Computed values

formula; space group; method; remark; energy relative to the I-42m ordering [meV per atom]
Cu2ZnGaTe4; Aem2; HSE06; doubtful: it includes the strain energy of another functional's geometry; 9.602